Calculated properties

| crystal | symmetry | system | experiment | method | remark | result |
|---|---|---|---|---|---|---|
| orthorhombic ordered W₀.₅Mo₀.₅Te₂ | Pmma, no. 51 | freestanding sheet, N = 2 layers | - | DFT-r2SCAN | - | calculated minimum direct energy gap 1.111 eV |
| rhombohedral CoCdO₂(10-10) surface | R-3m, no. 166 | 5.3 Å thin film | - | DFT-r2SCAN | - | vacuum work function 4.06 eV |
| monoclinic nickel tungstate(001) surface | P2/c, no. 13 | 7.4 Å thin film | - | SevenNet-l3i5 (machine-learned potential) | - | specific surface energy 1.16 J/m^2 |
| trigonal ordered Sc₀.₅Al₀.₅N(11-20) surface | P3m1, no. 156 | 10.0 Å thin film | - | DFT-PBEsol | - | calculated minimum direct energy gap 2.278 eV |
| tetragonal Cu₅Ni(110) surface | P4/mmm, no. 123 | 7.1 Å thin film | - | EAM (force field) | - | specific surface energy 2.20 J/m^2 |
| trigonal ordered ZnS₀.₇₅Se₀.₂₅(11-20) surface | P3m1, no. 156 | 3.8 Å thin film | - | HSE06@PBE | - | electron affinity 2.76 eV |
| trigonal boron arsenide | P3m1, no. 156 | freestanding sheet, N = 4 layers | - | PW91 | doubtful | electron affinity 4.30 eV |
| chalcopyrite copper indium diselenide(110) surface | - | 8.3 Å thin film | CuInSe2 (chalcopyrite, I-42d): electron affinity 4.6 eV (p-type) | PBEsol+D3 | - | electron affinity 4.49 eV |
| orthorhombic tin monoxide | Pmn2₁, no. 31 | freestanding sheet, N = 2 layers | SnO (P4/nmm): electron affinity 3.8 eV (printed film about 4 nm thick, UPS) | DFT-HSE06 | - | electron affinity 2.86 eV |
| MoSiC2 | R3m | - | - | DFT-PBE | - | atomic volume 11.7 A^3/atom |
| trigonal ordered In₀.₅Ga₀.₅P₀.₅As₀.₅ | P3m1, no. 156 | Si-for-Ga substitution (next to 4 As), substitution level 1/9 | - | DFT-PBEsol | - | a 4.073 Å; c 20.10 Å; average distance from the dopant site to its 4 nearest neighbors 2.413 Å; change in average atomic volume 0.180 % |
| Be3Cu | C2/m | - | - | DFT (LDA) | - | atomic volume 8.4 A^3/atom |
| trigonal ordered Ge₀.₅SiSn₀.₅C | P3m1, no. 156 | Al-for-Si substitution (site 2 of 4), substitution level 1/12 | - | PET-OMat-S (machine-learned potential) | - | substitutional energy 0.06 eV |
| tetragonal ordered Cs₀.₅K₀.₅HF₂(100) surface | I422, no. 97 | 5.9 Å thin film | - | DFT-PBEsol | doubtful: the cells may differ in a second way, such as a distortion that only some of them made, so their differences needn't come from the stated change | minimum interatomic distance 1.094 Å |
| HfGeO4 | I41/a | (001) surface, 5.2 Å film | - | HSE06@PBE | - | calculated bandgap energy 5.27 eV |
| trigonal ordered Ba₀.₅Sr₀.₅Si₂ | P-3m1, no. 164 | Ni-for-Si substitution (site 1 of 2), substitution level 1/16 | - | RPBE | - | mean density of states in a window of roughly ±0.4 eV centred on E_F 0.373 states/eV per atom |
| ordered W₀.₅Mo₀.₅S₂ | - | neutral S vacancy (next to 2 Mo and 1 W) in a sheet, 36 atoms per supercell | - | DFT-r2SCAN | - | ionization energy 5.90 eV |
| corundum-type Ti2O3 | R-3c | (0001) surface, 9.3 Å film | - | DFT-PBEsol | - | avg. NN distance r_NN 1.927 Å; extent of the slab's atomic coordinates along the surface normal 7.909 Å; minimum interatomic distance 1.819 Å |
| monoclinic ordered Ge₀.₅Si₂.₅N₄ | Pm, no. 6 | In-for-Si substitution (site 4 of 5), substitution level 1/10 | - | DFT-PBEsol | - | a 7.792 Å; b 2.990 Å; c 7.788 Å; average distance from the dopant site to its 4 nearest neighbors 2.000 Å; change in average atomic volume 4.990 % |
| rhombohedral ordered Mg₀.₂Cd₀.₈Se₀.₆Te₀.₄(11-20) surface | R3m, no. 160 | 4.4 Å thin film | - | DFT-PBEsol | - | ionization energy 5.68 eV |
| Y2O3 | R-3c | (0001) surface, 10.1 Å film | bulk Y2O3 (Ia-3): band gap 5.6 eV (approximate) | PW91 | - | calculated bandgap energy 2.20 eV |
| monoclinic ordered W₀.₅Mo₀.₅Si₂ | C2/m, no. 12 | neutral Mo-on-W antisite, 36 atoms per supercell | - | DFT-PBEsol | - | mean outward displacement of first-shell atoms from the defect site -0.003 Å; maximum atomic displacement in the host lattice 0.004 Å |
| monoclinic Ge₂SiN₄(010) surface | P2₁/m, no. 11 | 6.0 Å thin film | - | DFT-PBEsol | - | ionization energy 6.24 eV |
| matlockite-type bismuth oxybromide | - | neutral Bi vacancy, 24-atom supercell, referenced to the pure elements | - | DFT (LDA) | - | E_form 6.72 eV |
| orthorhombic ordered Ta₀.₂₅Nb₀.₇₅N | Imm2, no. 44 | - | - | DFT-PBEsol | - | formation energy per atom -1.34 eV per atom |
| monoclinic Ti₃F₆Br₄Cl₂ | C2/m, no. 12 | - | - | optB88-vdW | - | conduction-band effective mass 1.47 m_0 |
| rhombohedral Sn₂CdCaO₆ | R3, no. 146 | - | - | PBEsol+D3 | - | conduction-band effective mass 0.26 m_0 |
| monoclinic ordered Ga₀.₅Al₀.₅N(010) surface | Cm, no. 8 | 7.9 Å thin film | - | HSE06@PBE | - | calculated minimum direct energy gap 3.355 eV |
| orthorhombic Al₅Pt₃CoRu | Amm2, no. 38 | - | - | DFT-PBE | - | magnetic moment 0.05 Bohr magnetons per atom |
| monoclinic InSc₂N₃ | P2₁/m, no. 11 | neutral In vacancy, 24-atom supercell, referenced to the pure elements | - | DFT-PBEsol | - | E_form 5.02 eV |
| trigonal AlBN₂(11-20) surface | P3m1, no. 156 | 7.1 Å thin film | - | DFT-r2SCAN | - | ionization energy 5.13 eV |
| tetragonal ordered AlAs₀.₅P₀.₅ | P4/mmm, no. 123 | - | - | rSCAN | - | formation energy referenced to the Fm-3m phases of AlAs and AlP 18.90 meV atom⁻¹ |